Computed values

According to EAM (force field), tetragonal FeCo2Ni (I4/mmm) (remark: without LO-TO splitting) has a highest phonon wavenumber at q = 0 (without LO–TO splitting) of 312 cm-1.
At the PET-OMat-S (machine-learned potential) level, tetragonal W5Mn3 (P4/mmm) (remark: without LO-TO splitting) shows a highest phonon wavenumber at q = 0 (without LO–TO splitting) of 241 cm-1.
At the DFT (PBEsol) level, trigonal Ti4Nb5 (P-3m1) (remark: without LO-TO splitting) shows a highest phonon wavenumber at q = 0 (without LO–TO splitting) of 218 cm-1.
According to HSE03, tetragonal LaCoZn6 (P4/mmm) (remark: not the ground state; without LO-TO splitting) has a highest phonon wavenumber at q = 0 (without LO–TO splitting) of 221 cm-1.
At the SevenNet-l3i5 (machine-learned potential) level, tetragonal ZrTiNi2Si2 (P-4m2) (remark: without LO-TO splitting) shows a highest phonon wavenumber at q = 0 (without LO–TO splitting) of 354 cm-1.
At the PET-MAD-S 1.6 (machine-learned potential) level, orthorhombic HgSbTe2 (Amm2) (remark: without LO-TO splitting) shows a highest phonon wavenumber at q = 0 (without LO–TO splitting) of 137 cm-1.
At the PET-OMat-S (machine-learned potential) level, monoclinic Sn5Si4C3 (Pm) (remark: without LO-TO splitting) shows a highest phonon wavenumber at q = 0 (without LO–TO splitting) of 807 cm-1.
According to DFT-LDA, orthorhombic Co4AgFe (Pmm2) (remark: without LO-TO splitting) has a highest phonon wavenumber at q = 0 (without LO–TO splitting) of 285 cm-1.
At the MACE-MPA-0 (machine-learned potential) level, tetragonal CrPt6Pb (P4/mmm) (remark: without LO-TO splitting) shows a highest phonon wavenumber at q = 0 (without LO–TO splitting) of 204 cm-1.
At the PET-MAD-S 1.6 (machine-learned potential) level, monoclinic La3Cu2Ga4 (C2/m) (remark: without LO-TO splitting) shows a highest phonon wavenumber at q = 0 (without LO–TO splitting) of 176 cm-1.
At the MACE-MPA-0 (machine-learned potential) level, Ni2AuIn (P4/mmm) (remark: without LO-TO splitting) shows a highest phonon wavenumber at q = 0 (without LO–TO splitting) of 190 cm-1.
According to EAM (force field), monoclinic Au3Ag7 (C2/m) (remark: without LO-TO splitting) has a highest phonon wavenumber at q = 0 (without LO–TO splitting) of 170 cm-1.
At the MACE-MPA-0 (machine-learned potential) level, tetragonal Pd12CoSn3 (P4/mmm) (remark: without LO-TO splitting) shows a highest phonon wavenumber at q = 0 (without LO–TO splitting) of 204 cm-1.
At the SevenNet-l3i5 (machine-learned potential) level, tetragonal Sr2Rh4CuSb3 (P-4m2) (remark: without LO-TO splitting) shows a highest phonon wavenumber at q = 0 (without LO–TO splitting) of 202 cm-1.
According to MACE-MPA-0 (machine-learned potential), trigonal CsGaCdCl6 (P312) (remark: without LO-TO splitting) has a highest phonon wavenumber at q = 0 (without LO–TO splitting) of 265 cm-1.
At the DFT (PBEsol) level, InAlB2N4 (P3m1) (remark: without LO-TO splitting) shows a highest phonon wavenumber at q = 0 (without LO–TO splitting) of 1141 cm-1.